DFT results

With HSE, we obtain for monoclinic CsSb2F7(010) (#15) (terminated by 2 F over F, from the bulk band edges) an electron affinity of 2.27 eV.
With HSE, we obtain for monoclinic RbNaTiO3(101) (#15) (terminated by O over RbNaTiO, from the bulk band edges) an electron affinity of 0.85 eV.
Calculations on the (10-10) surface of BaZnMnF6 (P312) (ending in half a plane of BaF2 over Zn, from the bulk band edges) with HSE yield an electron affinity of 1.88 eV.
Calculations on rhombohedral MgHfO3(0001) (#148) (terminated by Mg over 3 O, from the bulk band edges) with r²SCAN yield an electron affinity of 0.40 eV.
With HSE, we obtain for monoclinic Bi6ZnO8(SO4)2(20-1) (#5) (terminated by Bi over O, from the bulk band edges) an electron affinity of 1.83 eV.
With HSE, we obtain for monoclinic Ni3Sn(PO4)4(010) (#6) (terminated by 2 O over Ni2P2O4, from the bulk band edges) an electron affinity of 7.87 eV.
Calculations on the (100) surface of tetragonal Rb2TeI6 (P4/mnc) (ending in I over I and Rb2TeI2, from the bulk band edges) with r2SCAN+rVV10 yield an electron affinity of 4.54 eV.
Calculations on orthorhombic CuGaTeS(101) (#24) (terminated by Cu over S, from the bulk band edges) with HSE yield an electron affinity of 4.06 eV.
Calculations on monoclinic ZnSiAsP(010) (#9) (terminated by SiP over ZnAs, from the bulk band edges) with r²SCAN yield an electron affinity of 3.95 eV.
With HSE, we obtain for tetragonal Ba2CaO2F2(001) (#139) (terminated by F over Ba, from the bulk band edges) an electron affinity of 0.23 eV.
With HSE, we obtain for monoclinic BiTeSe(001) (#12) (terminated by BiTe over Se, from the bulk band edges) an electron affinity of 4.13 eV.
With HSE, we obtain for rhombohedral KPt2S3(0001) (#166) (terminated by K over 3 S, from the bulk band edges) an electron affinity of 1.67 eV.
Calculations on lanarkite-type Pb2MoO5(11-1) (terminated by Pb over O, from the bulk band edges) with r²SCAN yield an electron affinity of 2.05 eV.
Calculations on orthorhombic Gd2Ti2O7(010) (#36) (terminated by O over Gd, from the bulk band edges) with HSE yield an electron affinity of 2.83 eV.
Calculations on hexagonal RbMg(CO3)F(0001) (#189) (terminated by MgCO3 over RbF, from the bulk band edges) with HSE yield an electron affinity of 0.41 eV.
Calculations on double perovskite Ba2MgWO6(100) (terminated by a half-occupied layer of Ba over O, from the bulk band edges) with HSE yield an electron affinity of 0.25 eV.